Simulation summary

Compound; Symmetry; Case; Functional; Result
CaNiAuSi2; I-4m2; 197Au Mössbauer parameters; DFT-r2SCAN; "Au Mössbauer ΔEQ 0.18 mm/s; principal EFG component Vzz at the Au site 1.69 ×10²¹ V/m²; gold electric field gradient (EFG) asymmetry parameter 0.00"
VNiAu; I4mm; -; r2SCAN with spin–orbit coupling; "local orbital moment on Au for spin quantisation along the c axis -0.002 μB; V orbital moment for magnetization along the a axis -0.007 μB; Au orbital moment for magnetization along the a axis 0.007 μB"
BiMg2AlO6; R3; -; DFT-r2SCAN; hole polaron effective mass 14 m_e
ScMnCuSi2; I-4m2; -; DFT-r2SCAN; "Curie temp. 368 K; magnetic ordering temperature in the mean-field approximation 525 K; Weiss constant θ 525 K"